First-principles data

## Rb₂LiScF₆ in Fm-3m, #225
HSE06 results
enthalpy of formation: -3.46 eV/atom